DFT results

formula; symmetry; system; theory; remark; result; measured
AgZn2AlSe4; No. 6; -; HSE06; -; calculated E_g (direct) 1.163 eV; -
FeSnPb; Ima2; on the lattice of RuSnPb; r2SCAN; -; magnetization M 0.7 Bohr magnetons per atom; -
Sc2RuIr; No. 225; -; rev-vdW-DF2; -; "elastic stiffness constant C44 70.16 GPa; Poisson's ratio (Voigt–Reuss–Hill average) 0.298; polycrystalline longitudinal elastic wave velocity v_l 5.254 km s⁻¹; transverse acoustic velocity v_T in polycrystalline form 2.820 km s⁻¹; Debye temperature Θ_D from the average sound velocity 369.5 K"; -
NaRuS3; R-3; -; HSE06; -; calculated E_g 0.0 eV; -
V5MnSi2; P-4m2; +1.5% uniaxial strain along [001], other dimensions held; r2SCAN; -; "DOS within ~0.2 eV of E_F 0.613 states/eV per atom; σ (uniaxial, tension positive) 6.677 GPa"; -
In2AlP3; No. 139; -; PBEsol; -; DOS within ~0.2 eV of E_F 0.454 states/eV per atom; -
C4H24Cl2N8NiO8S4; No. 2; -; PBEsol+DMFT; -; "largest screened d-shell local moment in the paramagnetic phase 1.843 μ_B; largest equal-time local magnetic moment of any d shell 1.887 μ_B"; -
Ru5Pt4Mn; P4/mmm; on the lattice of Fe5Pt4Mn; LDA; -; DOS within ~0.2 eV of E_F 1.230 states/eV per atom; -
Ga4AlB3N8; No. 25; -; PBEsol; -; V/N 9 A^3/atom; -
Ta6Te3S; No. 38; -; MGGAC; doubtful; DOS within ~0.2 eV of E_F 0.598 states/eV per atom; -
2H-WS2; P63/mmc; -; HSE06+D3; -; "cell length a 3.143 Å; unit-cell parameter c 12.60 Å; density 7.639 g/cc; nearest-neighbor distance averaged over all atoms 2.391 Å; shortest W–X distance (X in the first shell) 2.391 Å; longest W bond length in the first coordination shell 2.391 Å"; a = 3.154 Å (2H), density = 7.5 g/cm³ (C7)
MnAl6; No. 63; -; PET-OMAD-S (machine-learned potential); -; V/N 15 A^3/atom; -
elemental nitrogen (N); No. 12; -; HSE06+D3; doubtful; reciprocal of the direction-averaged inverse hole effective mass 5.906 m_0; -
elemental sulfur (S); No. 15; biaxially strained by -1.5% in the (100) plane; HSE06+D3; -; calculated E_g 3.2 eV; unstrained S (orthorhombic, Fddd): band gap = 2.6 eV
RbK2Cu3As2; No. 166; -; PET-MAD-S 1.6 (machine-learned potential); -; "Hill shear modulus 14.28 GPa; E_VRH 36.59 GPa; elastic stiffness constant C11 44.88 GPa; elastic stiffness constant C12 16.04 GPa; elastic stiffness constant C13 18.74 GPa; elastic stiffness constant C33 56.15 GPa"; -
Ti2TaNbCo2Al10; I4/mmm; -; GAM; -; E_f -0.2 eV atom⁻¹; -
NbCo3Si2; P4/mmm; on the lattice of NbCo3Al2; TM; -; magnetization M 0.2 Bohr magnetons per atom; -
Ir2Rh4Al3Ga3; No. 47; +0.8% axial strain in the [100] direction; CHGNet 0.3.0 (machine-learned potential); -; "elastic strain energy 0.166 meV per atom; σ (uniaxial, tension positive) 0.406 GPa"; -
C2H5N3O3; No. 9; -; HSE06+D3; -; calculated E_g (direct) 4.861 eV; -
GaAlNSb; Pmn21; -; rev-vdW-DF2; -; E_f -0.2 eV atom⁻¹; -
CuTi4Al5; P4/mmm; -; optB88-vdW; -; DOS within ~0.2 eV of E_F 0.734 states/eV per atom; -
HfZr2Ni4Ge4; No. 71; -0.5% axial strain in the [100] direction; PBEsol; -; calculated E_g 0.0 eV; -
Be4MgTe5; No. 119; -; WC; -; reciprocal of the direction-averaged inverse hole effective mass 0.361 m_0; -
Ag5Cu3; No. 107; -; HSE06; -; DOS within ~0.2 eV of E_F 0.210 states/eV per atom; -